Calculated properties

crystal; functional; remark; result
Cu₂ZnSiS₄(010) [Pmn2₁] with a SnS₂(0001) [P3̄m1] overlayer; r2SCAN+rVV10; -; "interfacial work of separation 0.351 J m-2; shortest interatomic distance across the interface 2.31 Å; dipole potential step across the interface -0.00273 eV"
Ca₂Ga₂O₅(110) [Ima2] with a Nb(110) [Im3̄m] overlayer; r2SCAN+rVV10; this method failed a lab check: work of separation; interfacial work of separation 1.65 J m-2
SiO₂(011̄1) [P3₂21] with a CuInTe₂(110) [I4̄2d] overlayer; r2SCAN+rVV10; -; "interfacial work of separation 0.0665 J m-2; shortest interatomic distance across the interface 1.99 Å; dipole potential step across the interface -0.818 eV"
GeS(100) [Pnma] with an Ag₂GeS₃(100) [Cmc2₁] overlayer; r2SCAN+rVV10; -; "interfacial work of separation 0.307 J m-2; shortest interatomic distance across the interface 2.65 Å; dipole potential step across the interface 0.365 eV"
P-3m1 CaMg2Sb2(0001) on C2/m CuNbO3(021); r2SCAN+rVV10; -; "interfacial work of separation 1.04 J m-2; shortest interatomic distance across the interface 2.03 Å; dipole potential step across the interface -0.746 eV"
Ta₂N(112̄1̄) [P3̄1m] with a Pd(111) [Fm3̄m] overlayer; r2SCAN+rVV10; -; "interfacial work of separation 4.57 J m-2; shortest interatomic distance across the interface 2.45 Å; work function difference (film minus the substrate) 1.04 eV"
CuPd(110) in contact with SrF₂(110); r2SCAN+rVV10; this method failed a lab check: a work of adhesion's change between two substrates; "interfacial work of separation 0.580 J m-2; W_adh (upper limit 2 × metal surface energy) 0.585 J m-2; contact angle θ 134 °"
P42/mnm TaO2(101) on Pca21 ZrO2(210), fit 2; r2SCAN+rVV10; this method failed a lab check: work of separation; interfacial work of separation 2.24 J m-2
SiP in bilayer form; r2SCAN+rVV10; -; "work of adhesion 0.253 J m-2; tangential interface stiffness (K_t) 17.8 GPa/nm; interlayer gap between outermost atomic planes 2.27 Å"
CaF₂(110) [Fm3̄m] with a TiN(100) [Fm3̄m] overlayer, fit 2; r2SCAN+rVV10; this method failed a lab check: work of separation; interfacial work of separation 0.846 J m-2
AgIn₅Se₈(001) [P4̄2m] with a Sr₂NBr(101̄4) [R3̄m] overlayer; r2SCAN+rVV10; -; "interfacial work of separation 0.674 J m-2; shortest interatomic distance across the interface 2.06 Å; dipole potential step across the interface -1.32 eV"
BaMg₂Bi₂(0001) [P3̄m1] with an Ag(111) [Fm3̄m] overlayer; r2SCAN+rVV10; this method failed a lab check: work of separation; interfacial work of separation 1.23 J m-2